Calculated properties

crystal	system	functional	remark	result
Hf substituted at the Ti position in non-crystalline Ti₃₅Al₁₅N₅₀	unweighted average over sites	RPBE on r2SCAN geometries	not checked against measurements; a learned potential made the glass; some hops don't start from their lowest state; sites were chosen for an easy hop of the host's atom	E_m (hop into adjacent Ti vacancy) 0.57 eV
Y substituted at the Ti position in non-crystalline Ti₃₈B₂₅N₃₇	unweighted average over sites	r2SCAN meta-GGA	not checked against measurements; a learned potential made the glass; sites were chosen for an easy hop of the host's atom	E_m (hop into adjacent Ti vacancy) 0.27 eV
Zn substituted at the Ti position in non-crystalline Ti₃₈B₂₅N₃₇	unweighted average over sites	r2SCAN meta-GGA	not checked against measurements; a learned potential made the glass; only 2 sites gave a value; sites were chosen for an easy hop of the host's atom	E_m (hop into adjacent Ti vacancy) 0.14 eV; vacancy-mechanism activation energy referenced to Ti self-diffusion, ΔE_m − E_b with E_b positive for attraction -1.02 eV